rutile GeO<sub>2</sub>, substitutional Zn impurity at the Ge site, charge +1, spin 3/2, about C2h symmetry, nucleus: Zn with 6 O at 1.95 to 2.06 Å, part of the defect, 2.06 Å from the atom with the most spin / DD-PBE0 on HSE06 geometries (remark: the isotropic part lacks core polarization) / ⁶⁷Zn isotropic hyperfine interaction A<sub>iso</sub> -28.2 MHz / ⁶⁷Zn dipolar hyperfine coupling T (A∥ = a<sub>iso</sub> + 2T) -7.48 MHz
zincite (ZnO), complex formed by a substitutional N impurity at the O site and a substitutional Li impurity at the Zn site, charge -1, spin 1/2, about C3v symmetry, nucleus: Zn with 4 O at 1.97 to 2.00 Å, 2.99 Å from the atom with the most spin / DD-PBE0 on HSE06 geometries (remark: the isotropic part lacks core polarization) / ⁶⁷Zn isotropic hyperfine interaction A<sub>iso</sub> -4.38 MHz / ⁶⁷Zn dipolar hyperfine coupling T (A∥ = a<sub>iso</sub> + 2T) 0.31 MHz
alpha-Al2O3 in R-3c, Hf on Al's site next to Zn on Al's site, charge +1, spin 1/2, about C1 symmetry, nucleus: Zn with 6 O at 1.91 to 2.19 Å, part of the defect, 1.95 Å from the atom with the most spin / r2SCAN on HSE06 geometries (remark: HSE06, which gave the structure, may spread the hole too far; the isotropic part lacks core polarization) / ⁶⁷Zn isotropic hyperfine interaction A<sub>iso</sub> -48.2 MHz / ⁶⁷Zn dipolar hyperfine coupling T (A∥ = a<sub>iso</sub> + 2T) 15.5 MHz
wurtzite GaN, complex formed by a N vacancy and a substitutional Zn impurity at the Ga site, charge +1, spin 1/2, about Cs symmetry, nucleus: Zn with 3 N at 1.95 to 1.96 Å, part of the defect, 3.5 Å from the atom with the most spin / r2SCAN on HSE06 geometries (remark: this charge is never the stable one; the isotropic part lacks core polarization) / ⁶⁷Zn isotropic hyperfine interaction A<sub>iso</sub> -6.04 MHz / ⁶⁷Zn dipolar hyperfine coupling T (A∥ = a<sub>iso</sub> + 2T) 3.43 MHz
ZnGaInO<sub>4</sub> in P2/m, substitutional Co impurity at the Ga site, Ga and Zn ordered in rows, charge -1, spin 3/2, about Cs symmetry, nucleus: Zn with 4 O at 1.94 to 2.01 Å, 3.31 Å from the atom with the most spin, mean of 2 alike / DD-PBE0 on HSE06 geometries (remark: the isotropic part lacks core polarization) / ⁶⁷Zn isotropic hyperfine interaction A<sub>iso</sub> 0.79 MHz / ⁶⁷Zn dipolar hyperfine coupling T (A∥ = a<sub>iso</sub> + 2T) 0.14 MHz
wurtzite AlN in P63mc, Zn on Al's site, charge +1, spin 1, about Cs symmetry, nucleus: Zn with 4 N at 1.92 to 2.15 Å, part of the defect, 2.12 Å from the atom with the most spin / DD-PBE0 on HSE06 geometries (remark: the isotropic part lacks core polarization) / ⁶⁷Zn isotropic hyperfine interaction A<sub>iso</sub> -68.2 MHz / ⁶⁷Zn dipolar hyperfine coupling T (A∥ = a<sub>iso</sub> + 2T) -2.16 MHz